{"formula": "W at the Σ3 (111)[1-10] symmetric tilt grain boundary in fcc Rh", "case": "one solute atom per 0.75 nm²", "xc": "r2SCAN", "remark": "this method missed its lab check", "min E_seg vs. substitutional solute in bulk Rh (E_seg < 0: segregation favored) [eV]": -0.06}
{"formula": "interfacial Mn in the Rh(111)/Ta-TaN(0001) coincidence interface (Ta-terminated TaN, WC structure type)", "case": "substituting on the most open Rh site, one solute atom per 1.00 nm², matched at 16:13 surface cells, rotated by 13.9°, TaN strained by 1.5% and 1.5%", "xc": "r2SCAN", "remark": "not checked against measurements; an idealized interface, with no sites tried inside the TaN", "energy change on moving the solute from a substitutional site in bulk Rh to the segregation site [eV]": 0.60}
{"formula": "W at the Rh/TiN coincidence phase boundary with (111) planes facing each other and Ti-terminated TiN", "case": "substituting on the most open Rh site, one solute atom per 1.00 nm², matched at 16:13 surface cells, rotated by 13.9°, TiN strained by -0.4% and -0.4%", "xc": "r2SCAN", "remark": "not checked against measurements; an idealized interface, with no sites tried inside the TiN", "energy change on moving the solute from a substitutional site in bulk Rh to the segregation site [eV]": 1.30}